crystal & symmetry & system & theory & remark & result \\
\hline
ordered Mg0.375Zn0.625S0.5Se0.5 & Pm & +1.5% [010] uniaxial strain & PBEsol & - & hole mass (harmonic mean over directions) 0.417 m_e; energy relative to the unstrained cell 0.956 meV/atom; uniaxial stress, positive in tension 0.985 GPa \\
Ag2CO3 & P21/m & +2.4% shear strain between [100] and [010] & PBE & doubtful & hole mass (harmonic mean over directions) 1.159 m_e \\
Zn2Sc2O5 & P63/mmc & - & PBE & - & hole mass (harmonic mean over directions) 0.861 m_e \\
BiSb5Se3Te6 & - & sheet, -1.5% uniaxial strain along the shortest lattice vector & revPBE+D3(BJ) & - & hole mass (harmonic mean over directions) 0.229 m_e \\
hexagonal CsMgCl3 & P63/mmc & -0.5% biaxial strain in the (0001) plane & PBE & - & hole mass (harmonic mean over directions) 2.265 m_e; energy relative to the unstrained cell 0.272 meV/atom; mean in-plane stress, positive in tension -0.155 GPa \\
SrLaGaO4 (strontium lanthanum gallate) & I4mm & - & WC & - & hole mass (harmonic mean over directions) 2.232 m_e \\
ordered Ga0.2Al0.8Sb & Cm & - & PBE & - & hole mass (harmonic mean over directions) 0.131 m_e \\
Zn4SnSiO8 & I-4 & on the lattice of Zn4GeSiO8 & r2SCAN & doubtful & hole mass (harmonic mean over directions) 4.319 m_e \\
Li2HfWSe6 (lithium hafnium tungsten selenide) & R3 & - & PBE & - & hole mass (harmonic mean over directions) 0.920 m_e \\
LiAg3Cl4 (lithium silver chloride) & C2/m & -1.5% (001) biaxial strain & PBE+D3(BJ) & doubtful: the differences between the cells may be largely numerical noise or rounding & hole mass (harmonic mean over directions) 0.917 m_e \\
ordered CdS0.5Se0.375Te0.125 & Pm & -1% [001] uniaxial strain & PBE & doubtful: the gap is so narrow that the bands may be inverted & hole mass (harmonic mean over directions) 0.183 m_e \\
ordered Hf0.75Zr0.25S0.75Se1.25 & P3m1 & +3.6% (0001) biaxial strain & PBE+D3(BJ) & - & hole mass (harmonic mean over directions) 0.659 m_e; energy relative to the unstrained cell 26.04 meV/atom; mean in-plane stress, positive in tension 4.742 GPa \\